1. Si-terminated bare CoSi2(111) surface (outermost trilayer Si-Co-Si), surface Si atom (bonded to 3 Co and 2 Si, and to O of the adsorbate; level with the adsorbate-free surface's top heavy atom; one of 2 alike) beside intact adsorbed SO2, coverage 0.91 × 10¹⁴ cm⁻²: r²SCAN ΔSCF on r²SCAN+rVV10 geometries (remark: its lab check passed, but had no case like this) core-level Si 2p3/2 binding energy (from the Fermi level, calibrated to one measured line) 99.73 eV, core-level Si 2p3/2 binding-energy shift (relative to the substrate's own line) 0.34 eV, initial-state part of the Si 2p3/2 shift (relative to the substrate's own line) 0.31 eV, final-state (screening) part of the Si 2p3/2 shift (relative to the substrate's own line) 0.03 eV
2. α-cristobalite SiO2(101) with 2.4 OSiMe3 and 2.4 OH per nm², F atom (bonded to C of the surface; accepting an H bond from O) of reacted XeF2 (split into Xe (with no bond to the surface), F (on Si) and CH3F (with CH3 from the slab, with no bond to the surface)), coverage 0.61 per nm²: HSE06 ΔSCF on r²SCAN+rVV10 geometries (remark: not checked against measurements; one of several forms of this termination; other products may be lower) core-level F 1s binding-energy shift (relative to F bonded to Xe in gaseous XeF2) 0.35 eV
3. InGaZnO4 (amorphous), O atom (bonded to 1 In and 2 Ga; 2.46 Å from the defect) at an O vacancy holding one H (charge +1; as H on metal; the missing O was bonded to 3 In and 1 Ga; nearest metals In at 2.2 Å, Ga at 2.3 Å, In at 2.3 Å, In at 2.7 Å and Ga at 3.6 Å): r²SCAN (remark: not checked against measurements; a learned potential made the glass; without the cell's charged background, about 0.2 eV higher per unit of positive charge; with the core hole its sign may differ) initial-state O 1s binding-energy shift (relative to its element's mean in the defect-free film) -0.13 eV, initial-state O 1s binding-energy shift (relative to the same atom without the defect) 0.11 eV
4. hydrolytic Si–N scission by liquid H2O in a Si(NH2)2(OH)-NHSiH3 cluster representing silicon nitride, associative reaction in pure water with 3 more waters included explicitly: DLPNO-CCSD(T)/CBS//B3LYP-D4 plus ωB97M-V/SMD solvation (remark: this method missed its lab check) Gibbs energy of the reactant complex relative to the separated reactants (25 °C) 27.0 kJ/mol, Gibbs energy of the first transition state relative to the separated reactants (Si-O forms, 25 °C) 64.8 kJ/mol, Gibbs energy of the first intermediate relative to the separated reactants (adduct, 25 °C) 61.8 kJ/mol, Gibbs energy of the second intermediate relative to the separated reactants (adduct, 25 °C) -3.3 kJ/mol, Gibbs energy of the third transition state relative to the separated reactants (H transfer, 25 °C) 38.2 kJ/mol, Gibbs energy of the third intermediate relative to the separated reactants (adduct, 25 °C) 37.2 kJ/mol
5. reaction Ni(iPr-dad)* → Ni(CH3CH(CH3)NCHCHNC(CH3)CH3)* + H* on Al/Ni-terminated NiAl(110), iPr-dad: 1,4-diisopropyl-1,4-diazabutadiene: optB88-vdW//rev-vdW-DF2 (remark: the same calculation in rev-vdW-DF2 missed its lab check) activation barrier from the adsorbed reactant 0.90 eV
6. C54-TiSi2, Ti vacancy defect adjacent to a Mn atom occupying a Ti lattice site, minimum-energy geometry along the jump path: RPBE (remark: a rival form or path lies close; not checked against measurements) lowest principal value of the elastic dipole (positive if it expands the crystal) -13.7 eV, middle principal value of the elastic dipole (positive if it expands the crystal) -11.5 eV, highest principal value of the elastic dipole (positive if it expands the crystal) -7.9 eV
7. gaseous PbBr3, name: lead tribromide: PBE0-D3(BJ)//ωB97X-D3(BJ) (remark: not checked against measurements) vertical ionization energy 9.36 eV, adiabatic ionization energy (the cation is rearranged) 8.47 eV, vertical electron affinity 3.91 eV, adiabatic electron affinity 4.45 eV, anion vertical detachment energy 4.62 eV
8. OH/H-terminated Ge(100)-(2×1) (one of each per dimer, all OH on the same side of the dimer row), cell's unreacted Ge-H bonds (3, held in place) around the step O-H* + Hf(NMe2)4 → O-Hf(NMe2)3* + HNMe2, 1.3 nm² per periodic cell: PBEsol Born charges (remark: not checked against measurements; the product may have lower forms; rough, from few k-points) summed infrared intensity of their stretches (after the step, field normal to the surface) 47 km/mol
9. bare (110) face of tungsten, reaction Mo(CO)6 → Mo(CO)5* + CO* at a full inhibitor layer of iodoethane (bound by EtI → C2H4* + I* + ½ H2; 2.7 per nm²), surface cell area 1.48 nm², p = 10 Pa: transition-state theory on optB88-vdW//r²SCAN+rVV10 (remark: not checked against measurements; from a constrained structure, not a true saddle; the inhibitors move aside, over an unknown barrier; the top may be a constrained point on the way into the layer; with estimated vibrations) Arrhenius activation energy of the reaction from the adsorbed state (250 °C) 0.61 eV, log10 of the rate constant of the reaction from the adsorbed state in s⁻¹ (250 °C) 4.1, log10 of the reverse rate constant in s⁻¹ (250 °C) 0.7, log10 of the forward rate per site in s⁻¹, ignoring the reverse reaction (250 °C) -4.1
10. substitutional N on the O site in amorphous Ga-Zn-O (Ga:Zn = 1:2), O site originally coordinated by Ga (1.87 Å) and three Zn (1.99, 2.20 and 2.21 Å): HSE06 (remark: a learned potential made the glass; not checked against measurements, and a related check on crystals missed; one site in one model) transition level above valence band (+1/-1) 1.11 eV
11. the reaction CH2C(CH)N* → CHC(CH)N* + H* on Mo(111): harmonic transition-state theory on RPBE//rev-vdW-DF2 log10 of the forward rate constant in s⁻¹ (200 °C) 4.6, log10 of the forward rate constant in s⁻¹ (300 °C) 6.1, log10 of the forward rate constant in s⁻¹ (400 °C) 7.1, log10 of the backward rate constant in s⁻¹ (300 °C, per site at unit coverages) 3.4
12. bare Ru(0001), ordered monolayer of the alkyne C6H10 (R-C≡CH → RCC* + ½ H2, R = butyl), 4.54 molecules per nm², 2 per cell: rev-vdW-DF2 number of gauche bonds in the tails 0 per cell, mean number of bonds to the surface 6 per molecule, mean bond length from the molecule's C to the surface's Ru 2.20 Å
13. hydroxylated α-Al2O3(0001), with 15.3 bridging OH per nm², Al atom (bonded to C, and to 2 O of the surface) of intact adsorbed AlMe, coverage 0.73 per nm²: PBEsol ΔSCF on r²SCAN+rVV10 geometries (remark: its lab check passed, but had no case like this; at best metastable, as a reacted form is lower; a bond of the surface opens) core-level Al 2p3/2 binding-energy shift (relative to the substrate's own line) -1.16 eV
14. clean TiN(100), reaction MoOCl4 → MoOCl3* + Cl* at a full inhibitor layer of ethanol (bound by EtOH → C2H5O* + ½ H2; 6.7 per nm²), in-plane cell area 1.78 nm²: optB88-vdW//r²SCAN+rVV10 (remark: not checked against measurements; the adsorbed precursor is ionized, so this holds only at about one per cell) activation barrier (from the adsorbed state) 0.86 eV
15. monoclinic HfO2(001) on amorphous SiO2, O atom (bonded to 1 Si at 1.57 Å and 1 Hf at 1.95 Å with an angle of 165°; 2.6 Å from the defect's centre; 0.7 Å into the amorphous SiO2 from the interface) at an O vacancy (charge -2; 1.8 Å into the monoclinic HfO2 from the interface) in a stack: PBEsol ΔSCF on HSE06 geometries (remark: atoms' shifts narrowly missed their lab check; one small model of the interface) core-level O 1s binding-energy shift (relative to the same atom without the defect) -0.54 eV, initial-state part of the O 1s shift (relative to the same atom without the defect) -0.34 eV, final-state (screening) part of the O 1s shift (relative to the same atom without the defect) -0.20 eV
16. splitting of the SiF3-OB(OH)2 cluster (borosilicate glass model) at its Si-O linkage by HF with H3O⁺ participation in aqueous medium, with 3 extra waters treated explicitly, 1 mol L⁻¹ preassembled etchant, via an associative path other than the lowest path identified: LC-ωPBE-D3(BJ)/SMD//B3LYP-D4 (remark: this method missed its lab check) Gibbs energy barrier at 25 °C (largest rise from the reactants or any minimum reached first) 52.7 kJ/mol